Simulation summary

Task: estimate the DFT (r2SCAN) result for Al3 Ta1 (No. 139) (D022 lattice held at a constant hydrostatic pressure of 4 GPa and strained in tension along [001], other stresses relaxed, stress and strain counted from the state at pressure).
Answer: distance between the Ta-Al neighbours that the load stretches most (at 0% tensile strain) 2.835 Å, distance between the Ta-Al neighbours that the load stretches most (at 1% tensile strain) 2.849 Å, distance between the Ta-Al neighbours that the load stretches most (at 2.5% tensile strain) 2.870 Å, distance between the Ta-Al neighbours that the load stretches most (at 5% tensile strain) 2.906 Å, distance between the Ta-Al neighbours that the load stretches most (at 7.5% tensile strain) 2.943 Å and distance between the Ta-Al neighbours that the load stretches most (at 10% tensile strain) 2.981 Å